Calculated properties

rev-vdW-DF2 gives the reaction CH3C* → CH3* + C* on W(110) (remark: not checked against measurements) a reaction energy (each species adsorbed separately) of 0.04 eV.

rev-vdW-DF2//r²SCAN+rVV10 predicts that the reaction aniline → C6H6N* + H* (by C-H scission, with the H going to the surface's O) on Mo(110) + (2×1)-O(3-fold hollow) at θ = 1/2 (1.12 nm² surface unit cell) (remark: r2SCAN+rVV10 missed its lab check on barriers) has an activation barrier (from the adsorbed state) of 1.12 eV and a transition-state energy (relative to the separated reactants) of -0.10 eV.

r²SCAN predicts that a vacancy–H defect pair (v_Ga–H_i) in beta-Ga2O3 (C2/m) (charge -2, on the Ga site with 4 O at 1.84 to 1.87 Å, the Ga site with 4 O at 1.84 to 1.87 Å and the Ga site with 4 O at 1.84 to 1.87 Å, atom: Ga with 6 O at 1.94 to 2.02 Å, part of the defect) has a Bader charge of Ga (ground state) of 1.99 e.

B2GP-PLYP-D3(BJ)//ωB97X-D3(BJ) predicts that the gas-phase dissociative ionization e⁻ + TiF4(NCMe) → TiF3(NCMe)⁺ + F + 2 e⁻ (NCMe: acetonitrile) (remark: not checked against measurements) has a thermochemical threshold energy at 0 K of 12.19 eV.

PBEsol ΔSCF on r²SCAN geometries gives a Cl–vacancy defect pair (ClO–VAl) in sapphire (Al2O3) (charge -2, atom: O with 3 Al at 1.76 to 1.83 Å, 2.1 Å from the defect) (remark: such values missed their lab check) a core-level O 1s binding-energy shift (relative to the perfect crystal) of -2.07 eV.

LAK + Boltzmann transport with a constant mean free path predicts that HfBe5 (P6/mmm) (geometry optimized at the r²SCAN level) (remark: the same calculation in r2SCAN missed its lab check) has an ordinary weak-field Hall coefficient at 295 K (negative if electron-like) (field along a) of 4.26 ×10⁻¹⁰ m³/C, an ordinary weak-field Hall coefficient at 295 K (negative if electron-like) (field along c) of 5.18 ×10⁻¹⁰ m³/C and an ordinary weak-field Hall coefficient at 295 K (negative if electron-like) (averaged over directions) of 4.57 ×10⁻¹⁰ m³/C.

ωB97M(2)//PBE0-D3(BJ) predicts that the gas-phase reaction Hf(NMe2)(OH)3 → Hf(NMe2)(OH)2 + OH (remark: not checked against measurements) has a bond dissociation enthalpy at 298 K of 536.4 kJ/mol.

HSE06 gives Cu substituting for Si (CuSi) in zinc-blende SiC (remark: this method missed its lab check on levels) an emission width at 300 K (hole capture at charge -1) of 0.35 eV.

ωB97M-V//ωB97X-D3(BJ) gives the gas-phase dissociation HfCp2(OH)2⁻ → HfCp(OH)2 + Cp⁻ (remark: not checked against measurements; more diffuse functions might bind the anion more; the ion is at best metastable) a dissociation energy at 0 K of 1.44 eV.

PBE0-D3(BJ)//ωB97X-D3(BJ) predicts that the gas-phase dissociative electron attachment e⁻ + 1,2,4,5-C6H2F4 → C6H2F3 (SMILES Fc1[c]cc(F)c(F)c1) + F⁻ (parent molecule: 1,2,4,5-tetrafluorobenzene) (remark: not checked against measurements) has a thermochemical threshold energy at 0 K of 2.04 eV.

HSE06 ΔSCF on r²SCAN geometries predicts that a Zn atom (neighbours O at 1.93, 1.96, 1.99 and 2.02 Å; nearest metal Zn at 2.76 Å) in amorphous indium gallium zinc oxide with an atomic ratio of In:Ga:Zn = 5:1:6 (quenched, defect-free, sample ID 3) (remark: not checked against measurements; a learned potential made the glass) has a core-level Zn 2p binding-energy shift (relative to its element's mean in the defect-free film) of -0.08 eV.

rev-vdW-DF2//r²SCAN+rVV10 gives (2,4-dimethylpentadienyl)(ethylcyclopentadienyl)ruthenium adsorbed on β-Si3N4(0001) with 6.0 NH2 and 6.0 NH per nm² (coverage 0.67 per nm², intact) (remark: not checked against measurements) an adsorption energy (negative if bound) of -0.62 eV.

r²SCAN predicts that an O atom (bonded to 2 In and 2 Zn; 2.85 Å from the defect) at interstitial H (charge +1; as a hydroxyl; nearest metals In at 2.3 Å, Zn at 2.5 Å, In at 2.6 Å, Zn at 3.0 Å and In at 3.1 Å) in amorphous indium gallium zinc oxide with an atomic ratio of In:Ga:Zn = 2:1:3 (remark: not checked against measurements; a learned potential made the glass; without the cell's charged background, about 0.2 eV higher per unit of positive charge; with the core hole its sign may differ) has an initial-state O 1s binding-energy shift (relative to its element's mean in the defect-free film) of 0.25 eV and an initial-state O 1s binding-energy shift (relative to the same atom without the defect) of 0.17 eV.

PBEsol ΔSCF on r²SCAN+rVV10 geometries gives an N atom (bonded to 2 C and Zr) of intact adsorbed Zr(NEtMe)4 on bare CoSi2(111), ending in a Si-Co-Si trilayer (coverage 0.91 per nm²) (remark: not checked against measurements; the hole is probably overscreened in this small cell) a core-level N 1s binding-energy shift (relative to N bonded to 2 C and Zr in gaseous Zr(NEtMe)4, after adding the adsorbate-free surface's work function) of 0.53 eV.

r²SCAN with HSE06 band edges gives Mn substituting for Al (MnAl) in AlAs (dopant-favourable growth limit, (Δμ_Mn, Δμ_Al) = (-0.51, -0.73) eV with respect to the elements) (remark: not checked against measurements) a formation energy with Fermi level at valence band top (charge 0) of 1.09 eV, a formation energy with Fermi level at valence band top (charge -1) of 1.80 eV and a formation energy with Fermi level in mid gap of 0.75 eV.

rev-vdW-DF2//r²SCAN+rVV10 gives the reaction O-H* + Ru(tmm)(CO)3 → O-Ru(CO)3(tmm·H)* (Ru(tmm)(CO)3 = tricarbonyl(trimethylenemethane)ruthenium) at a full inhibitor layer of 1,3-dimethylimidazol-2-ylidene (bound by IMe + H* → C5H9N2*; 0.7 per nm²) on amorphous SiO2 with 4.1 OH/nm² (1.45 nm² surface unit cell) (remark: not checked against measurements; one patch of a glass that a learned potential made; the slab has a lower form) a transition-state energy (relative to the separated reactants) of 0.70 eV, an activation barrier (from the adsorbed state) of 1.34 eV, a shift of the transition-state energy by the inhibitor (inhibited less uninhibited surface, each at its best site) of 0.46 eV and a reaction energy (from the separated reactants to the adsorbed products) of -0.33 eV.

r²SCAN predicts that the 11 non-hydroxyl O atoms (those within 4 Å of the defect) at interstitial H (charge +1; as a hydroxyl; nearest metals Zn at 2.4 Å, In at 2.6 Å, In at 2.7 Å, Ga at 2.9 Å and In at 3.4 Å) in low-density amorphous InGaZnO4 (5.53 g/cm³) (remark: not checked against measurements; a learned potential made the glass; includes a lasting rearrangement of the glass; without the cell's charged background, about 0.2 eV higher per unit of positive charge) has a mean initial-state O 1s binding-energy shift (relative to the same atoms without the defect) of -0.02 eV.

optB88-vdW//rev-vdW-DF2 gives H2(ads) on NiSi(111) with Ni/Si termination (remark: the same calculation in rev-vdW-DF2 missed its lab check on binding energies) a harmonic free energy of adsorption at 10 Pa (200 °C) of 0.56 eV, a harmonic free energy of adsorption at 10 Pa (300 °C) of 0.69 eV and a harmonic free energy of adsorption at 10 Pa (400 °C) of 0.81 eV.

BEEF-vdW on rescaled rev-vdW-DF2 geometries predicts that a layer of atomic H on the Al/Ni-terminated NiAl(110) surface (hydrogen coverage 10.0 nm⁻²) (remark: the same calculation in rev-vdW-DF2 missed its lab check on pure metals) has a mean adsorption energy per H atom (H taken from gaseous ½ H2, negative if exothermic) of -0.08 eV.

rev-vdW-DF2 gives the reaction Ta(NH2)Br2* + H* → Ta(NH2)Br* + HBr* on N-terminated ε-TaN(10-11) (remark: this method missed its lab check; no saddle, and the path may rise further) an energy of the proposed path's top above the separately adsorbed reactants of 3.16 eV.

r²SCAN+rVV10//rev-vdW-DF2 predicts that the reaction star-C4* → CCC* + C* on Al/Rh-terminated RhAl(110) (star-C4: three bare carbon atoms around a fourth) (remark: not checked against measurements) has a reaction energy (each species adsorbed separately) of -0.71 eV.

ωB97M-V//ωB97X-D3(BJ) gives the gas-phase dissociative electron attachment e⁻ + Sn(CH2Ph)Cl3 → Sn(CH2Ph)Cl2 + Cl⁻ (remark: not checked against measurements) a thermochemical threshold energy at 0 K of 0.10 eV.

r²SCAN+rVV10 gives atomic F on the mono-H Ge(100) 2×1 dimer surface (surface concentration 0.78E14 cm-2) (remark: not checked against measurements; a bond of the surface opens) an adsorption energy (negative if bound) of -3.18 eV and an adsorption energy (against half a free F2 molecule) of -2.32 eV.

ωB97M-V/C-PCM//B3LYP-D4 predicts that Si–O bond cleavage in the low-k organosilicate cluster model Si(CH3)3–OSiH3 by HF with HCl in aqueous solution (direct reaction with 1 M pre-associated etchant without forming an adduct, 3 extra explicit solvent waters) (remark: this method missed its lab check) has a Gibbs energy barrier at 25 °C (largest rise from the reactants or any minimum reached first) of 80.8 kJ/mol and a log10 of the Eyring rate per bond in s⁻¹ (25 °C, 1 mol/L of preassociated etchant) of -1.4.